rearranged form of amorphous SiO2 with OH, recoil ejection of OH from the surface, kick along the outward normal to the group OH as a whole, which has 1 O-Si bond to the surface and whose O lies 0.31 Å below the highest atom, 1.45 nm² cell at 0 K, one trajectory after a recoil of 7.304 eV
functional: r2SCAN molecular dynamics
remark: a learned potential made the glass
largest displacement in the slab (as the OH comes clear): 1.10 Å

Si0.5Ge0.5(100)-(2×1):H surface (initially one H per dimer atom) with HCl added at a coverage of 1.6 nm⁻², recoil ejection of GeH2 from the surface, kick along the outward normal to the group GeH2 as a whole, which has 1 Ge-Ge and 1 Ge-Si bonds to the surface and whose Ge lies 1.82 Å below the highest atom, 1.22 nm² cell at 0 K, one trajectory after a recoil of 5.786 eV
functional: r2SCAN molecular dynamics
largest displacement in the slab (as the GeH2 comes clear): 0.58 Å

β-Si3N4(0001) covered with OH (6.0 nm⁻²) and NH (6.0 nm⁻²), recoil ejection of OH from the surface, kick along the outward normal to the group OH as a whole, which has 1 O-Si bond to the surface and whose O is outermost, 1.50 nm² cell at 0 K, one trajectory after a recoil of 7.048 eV
functional: r2SCAN molecular dynamics
largest displacement in the slab (as the OH comes clear): 0.22 Å

initially bare monoclinic HfO2(-111), then modified (O replaced by 2 F: 5.3 per nm²), recoil ejection of HfF from the surface, kick along the outward normal to the group HfF as a whole, which has 3 Hf-O and 4 Hf-F bonds to the surface and whose Hf lies 1.86 Å below the highest atom, 1.31 nm² cell at 0 K, one trajectory after a recoil of 20.54 eV
functional: r2SCAN molecular dynamics
remark: may be off, as the trajectory didn't conserve energy well
largest displacement in the slab (as the HfF3O comes clear): 1.53 Å

Si(100)(2×1) with H–Si–Si–H dimers after taking up 3.4 × 10¹⁴ HCl/cm², recoil ejection of Cl from the surface, individual trajectory of chlorine recoiling perpendicularly outward from the very top of the slab, initial kinetic energy 4.685 eV, 1 Cl–Si bond to the surface, 0 K, 1.18 nm² cell
functional: r2SCAN molecular dynamics
largest displacement in the slab (as the Cl3Si comes clear): 0.59 Å